Calculations on ScFeGe in P-62m, no. 189 (+1% biaxial strain in the (10-10) plane, other dimensions held) with PET-OMat-S (machine-learned potential) yield a total energy per atom referenced to zero strain of 2.253 meV/atom and a mean in-plane stress σ_∥ (positive = tensile) of 2.264 GPa. Calculations on ZnS in P63mc (-1.6% biaxial strain in the (0001) plane) with DFT (r2SCAN) yield a total energy per atom referenced to zero strain of 5.257 meV/atom and a mean in-plane stress σ_∥ (positive = tensile) of -2.647 GPa. Calculations on CaHoPd2 in Fm-3m, no. 225 (+1.5% biaxial strain in the (001) plane) with DFT (PBE) (remark: not the ground state; doubtful: it includes the strain energy of another functional's geometry) yield a total energy per atom referenced to zero strain of -4.379 meV/atom. Calculations on NbAs in I41md (+3% biaxial strain in the (100) plane, other dimensions held) with DFT (PBEsol) yield a total energy per atom referenced to zero strain of 33.68 meV/atom and a mean in-plane stress σ_∥ (positive = tensile) of 10.06 GPa. Calculations on TaNb3AsP3 in Pmm2 (-1.5% uniaxial strain along [100]) with MACE-MPA-0 (machine-learned potential) yield a total energy per atom referenced to zero strain of 3.154 meV/atom and a σ (uniaxial, tension positive) of -4.224 GPa. With SevenNet-l3i5 (machine-learned potential), we obtain for Cd2SeTe in P3m1, no. 156 (+2.25% biaxial strain in the (0001) plane, other dimensions held) a total energy per atom referenced to zero strain of 8.626 meV/atom and a mean in-plane stress σ_∥ (positive = tensile) of 1.774 GPa. Calculations on a sheet of C (+3% biaxial strain in its plane) with rSCAN yield a total energy per atom referenced to zero strain of 56.08 meV/atom and an average in-plane stress (tensile positive) of 11.40 N/m. Calculations on a sheet of WTe2 (+3% biaxial strain in its plane) with MACE-MPA-0 (machine-learned potential) yield a total energy per atom referenced to zero strain of 27.26 meV/atom and an average in-plane stress (tensile positive) of 3.672 N/m.